Li3AlF6 (Pna21): theory against experiment

Formation energy: calculated: r2SCAN0 -3.569 eV/atom; r²SCAN -3.474 eV/atom; r2SCAN+rVV10 -3.505 eV/atom | measured: -3383.6 kJ/mol, or -3.5069 eV/atom (formation enthalpy, 298 K)